Ag6LiInS4 (I222, No. 23) / GGA-PBE / ΔH_f -0.25 eV/atom
Sn3SiGe5C9 (P31m, No. 157) / PBE+SOC (remark: doubtful: it includes the strain energy of another functional's geometry) / ΔH_f 0.52 eV/atom
ordered MoS0.75Se1.25 (Pm, No. 6) / LDA (remark: doubtful: it includes the strain energy of another functional's geometry) / ΔH_f -0.85 eV/atom
YLuV2O8 (I-4, No. 82) / GGA-PBEsol (remark: doubtful: it includes the strain energy of another functional's geometry) / ΔH_f -2.99 eV/atom
BiSbSe3 (R3m, No. 160), 2D form, 1 layer / LDA (remark: doubtful: it includes the strain energy of another functional's geometry) / ΔH_f -0.25 eV/atom
Al3P2As (P3m1, No. 156) / LDA (remark: doubtful: it includes the strain energy of another functional's geometry) / ΔH_f -0.58 eV/atom
Zn3CdO4 (P-43m) / vdW-DF / ΔH_f -1.55 eV/atom
Ta3CN2 (Amm2, No. 38) / PET-MAD-S 1.6 (machine-learned potential) / ΔH_f -1.00 eV/atom
ordered Ag2Se0.5Te0.5 (Pc, No. 7) / GGA-PBEsol / ΔH_f -0.03 eV/atom
ZnCo3Br8, 2D form / GGA-PBEsol / ΔH_f -0.53 eV/atom
ordered Mg2AsBr0.75Cl0.25 (R-3m, No. 166) / GGA-PBE / ΔH_f -0.90 eV/atom
GeBiSbSe4 (R3m, No. 160) / MACE-MPA-0 (machine-learned potential) (remark: doubtful: it includes the strain energy of another functional's geometry) / ΔH_f -0.27 eV/atom
Cd3F2Br2Cl2 (Fmmm, No. 69) / LAK (remark: doubtful: it includes the strain energy of another functional's geometry) / ΔH_f -1.65 eV/atom
ordered LiSe0.75S0.25 (P3m1, No. 156) / LDA / ΔH_f -0.94 eV/atom
ordered MgSi0.25Ge0.75N2 (P1, No. 1) / GGA-PBE / ΔH_f -0.69 eV/atom
ordered BiSbS1.5TeSe0.5 (Cm, No. 8) / PET-OMAD-S+D3(BJ) (machine-learned potential) / ΔH_f -0.30 eV/atom